Computed values

Crystal	Space group	System	Functional	Result
CaSb2F12	#5	-	r2SCAN and r2SCAN+rVV10	refractive index n for polarisation along θ = 64° from z, φ = 0° from x 1.440; refractive index nb (E ∥ b) 1.440; refractive index n for polarisation along θ = 26° from z, φ = 180° from x 1.444
YIrSi3	#107	-	r2SCAN meta-GGA	plasma frequency along the a axis 4.2 eV; c-axis plasma frequency 4.2 eV
Y2BiIrO8	#65	T = 300 K	r2SCAN meta-GGA	frequency ω at which the normalized cumulative κL reaches 50% 67 1/cm; frequency ω at which the normalized cumulative κL reaches 90% 160 1/cm
Ni2TiIn	#225	-	r2SCAN meta-GGA	TCR at 300 K 0.35 % per K; specific electrical resistance at 77 K 11 micro-ohm cm; 8 nm wire resistivity at 300 K along the best of three axes 63 micro-ohm cm; electronic mean free path λ at T = 300 K weighted by contribution to the current 2.1 nm; Drude scattering time τ at 300 K 5.7 fs; electron thermal conductivity ke at 300 K (WF law) 13 W/(m·K)